Sc3Sn4B (P-1); r2SCAN; formation energy from the elements -0.49 eV per atom
orthorhombic Rb₃Hg₂ (Immm, no. 71); r2SCAN; formation energy from the elements -0.18 eV per atom
orthorhombic TiVSb (Pnma, no. 62); r2SCAN; formation energy from the elements -0.39 eV per atom
Nd2Zr3N3 (P21/m), no spin; r2SCAN; formation energy from the elements -1.41 eV per atom
thoreaulite (SnTa₂O₆); r2SCAN; formation energy from the elements -2.74 eV per atom
Sr2BiAlO5 (P21); r2SCAN; formation energy from the elements -2.65 eV per atom
BaSnMoO6 (Pc); r2SCAN; formation energy from the elements -2.36 eV per atom
triclinic Au₄MoTe₄ (P1, no. 1); r²SCAN+rVV10; formation energy from the elements -0.05 eV per atom
tetragonal Cs₃Mn₃InAsF₉ (P4̄2₁m, no. 113); r2SCAN; formation energy from the elements -2.64 eV per atom
orthorhombic Sr₂LaGaS₅ (Pna2₁, no. 33); r2SCAN; formation energy from the elements -2.01 eV per atom
tetragonal Fe₃Ir₄Ga (P4/mmm, no. 123); r2SCAN; formation energy from the elements -0.28 eV per atom
Zr4Mn6InGa (P-3m1); r2SCAN; formation energy from the elements -0.26 eV per atom